Simulation summary

r2SCAN+rVV10 on r2SCAN geometries predicts that palladium interstitial in amorphous InGaZnO4 (Fermi level at mid-gap) (remark: not checked against measurements; a learned potential made the glass) has a preferred charge state of 2 e.
HSE06 on r2SCAN geometries predicts that indium interstitial in amorphous WO3 (Fermi level at mid-gap) (remark: not checked against measurements; a learned potential made the glass; this method may prefer other sites) has a preferred charge state of 3 e.
r2SCAN gives an isolated Ge atom dissolved interstitially in a-C:H (H atomic fraction 36%) (Fermi level at mid-gap) (remark: not checked against measurements; the glass is a bond-switching model; no lower charge was tried) a preferred charge state of 0.00 e.
HSE06 on r2SCAN geometries gives an extra Rh atom in amorphous ZnSnO3 (Fermi level at mid-gap) (remark: not checked against measurements; a learned potential made the glass) a preferred charge state of 3 e.
PBEsol on r2SCAN geometries predicts that an isolated Ge atom dissolved interstitially in an amorphous Si-rich SiN:H dielectric (H atomic fraction 13%) (Fermi level at mid-gap) (remark: not checked against measurements; the glass is a bond-switching model; no lower charge was tried) has a preferred charge state of 0.00 e.
DD-PBE0 on r2SCAN geometries predicts that tantalum interstitial in amorphous Al2O3 (Fermi level at mid-gap) (remark: not checked against measurements; a learned potential made the glass; a higher charge may be more stable) has a preferred charge state of 4 e.
r2SCAN gives an extra Mn atom in amorphous HfO2 (Fermi level at mid-gap) (remark: not checked against measurements; a learned potential made the glass) a preferred charge state of 2 e.
HSE06 on r2SCAN geometries predicts that an extra Ta atom in organosilicate glass (SiCOH) with CH2 as a quarter of its bridges (Fermi level at mid-gap) (remark: not checked against measurements; the glass is a bond-switching model; no lower charge was tried) has a preferred charge state of 1 e.
r2SCAN gives an extra Ti atom in silicon-rich hydrogenated amorphous silicon nitride (SiN:H) with 13% H (Fermi level at mid-gap) (remark: not checked against measurements; the glass is a bond-switching model; no lower charge was tried) a preferred charge state of 0.00 e.
r2SCAN gives an extra Mg atom in amorphous ZrO2 (Fermi level at mid-gap) (remark: not checked against measurements; a learned potential made the glass) a preferred charge state of 2 e.
HSE06 on r2SCAN geometries predicts that an extra Ni atom in amorphous Y2O3 (Fermi level at mid-gap) (remark: not checked against measurements; a learned potential made the glass) has a preferred charge state of 1 e.
DD-PBE0 on r2SCAN geometries gives yttrium interstitial in amorphous Si2N2O (Fermi level at mid-gap) (remark: not checked against measurements; a learned potential made the glass; the guest binds to a flaw of the glass in some cells) a preferred charge state of 1 e.
HSE06 on r2SCAN geometries gives rhodium interstitial in amorphous Al2SiO5 (Fermi level at mid-gap) (remark: not checked against measurements; a learned potential made the glass) a preferred charge state of 1 e.
r2SCAN+rVV10 on r2SCAN geometries predicts that molybdenum interstitial in amorphous Ge2As3Se5 (Fermi level at mid-gap) (remark: not checked against measurements; a learned potential made the glass; no lower charge was tried; the guest binds to a flaw of the glass in some cells) has a preferred charge state of 0.00 e.
r2SCAN+rVV10 on r2SCAN geometries gives an added Fe atom in a-SiCN:H (H content 39 at.%) (Fermi level at mid-gap) (remark: not checked against measurements; the glass is a bond-switching model) a preferred charge state of 0.00 e.
HSE06 on r2SCAN geometries predicts that scandium on the silicon sublattice at the Si-core Lomer dislocation in SiC (F-43m, #216) (Burgers vector 1/2⟨110⟩, line along ⟨110⟩, glide plane (001), core structure: 5/7 ring, one defect per 12.3 Å of line) (remark: not checked against measurements; the crystal between the cell's cores is strongly sheared) has a thermodynamically stable defect charge state at the core, midgap Fermi level of -1 e, a lowest-formation-energy charge state in the bulk crystal, EF at midgap of -1 e, a Fermi level above the bulk VBM at which the defect at the core changes between charge states 0 and -1 of 0.42 eV and an ε(0/-1) − E_VBM in the bulk of 0.57 eV.
r2SCAN+rVV10 on r2SCAN geometries predicts that rhodium interstitial in amorphous Ga2O3 (Fermi level at mid-gap) (remark: not checked against measurements; a learned potential made the glass) has a preferred charge state of 2 e.
PBEsol on r2SCAN geometries predicts that an extra Ru atom in amorphous Y2Si2O7 (Fermi level at mid-gap) (remark: not checked against measurements; a learned potential made the glass) has a preferred charge state of 2 e.
HSE06 on r2SCAN geometries gives Cr on Al's site at the threading edge (a-type) dislocation in AlN (P63mc) (Burgers vector 1/3⟨11-20⟩, line along [0001], glide plane (1-100), core structure: 4 ring, one defect per 10.0 Å of line) (remark: not checked against measurements) a thermodynamically stable defect charge state at the core, midgap Fermi level of 0.00 e, a lowest-formation-energy charge state in the bulk crystal, EF at midgap of 0.00 e, a Fermi level above the bulk VBM at which the defect at the core changes between charge states +1 and 0 of 1.16 eV, a Fermi level above the bulk VBM at which the defect at the core changes between charge states 0 and -1 of 3.01 eV, an ε(+2/+1) − E_VBM in the bulk of 0.12 eV and an ε(+1/0) − E_VBM in the bulk of 2.47 eV.
HSE06 on r2SCAN geometries gives an extra Co atom in amorphous sp²-bonded BN (Fermi level at mid-gap) (remark: not checked against measurements; the glass is a bond-switching model; no lower charge was tried; the guest binds to a flaw of the glass in some cells) a preferred charge state of -1 e.
HSE06 on r2SCAN geometries gives As_i at the core of the undissociated 60° dislocation in Si (Fd-3m, #227) (Burgers vector 1/2⟨110⟩, line along ⟨110⟩, glide plane (111), core structure: glide set, with a 5/7 ring and its core atoms paired along the line, one defect per 15.4 Å of line) (remark: not checked against measurements) a thermodynamically stable defect charge state at the core, midgap Fermi level of 0.00 e, a lowest-formation-energy charge state in the bulk crystal, EF at midgap of 0.00 e, a Fermi level above the bulk VBM at which the defect at the core changes between charge states +1 and 0 of 0.54 eV, an ε(+3/0) − E_VBM in the bulk of 0.36 eV and an ε(0/-1) − E_VBM in the bulk of 0.81 eV.
HSE06 on r2SCAN geometries predicts that an extra Sb atom in hydrogenated amorphous silicon, with 10% H (Fermi level at mid-gap) (remark: not checked against measurements; a learned potential made the glass; no lower charge was tried; the cell was lower at charge 0, which isn't counted) has a preferred charge state of 1 e.
DD-PBE0 on r2SCAN geometries gives an extra Ir atom in amorphous Y2Si2O7 (Fermi level at mid-gap) (remark: not checked against measurements; a learned potential made the glass) a preferred charge state of 1 e.
DD-PBE0 on r2SCAN geometries predicts that aluminum interstitial in amorphous GeS2 (Fermi level at mid-gap) (remark: not checked against measurements; a learned potential made the glass; the cell was lower at charge 0, which isn't counted; the guest binds to a flaw of the glass in some cells) has a preferred charge state of 1 e.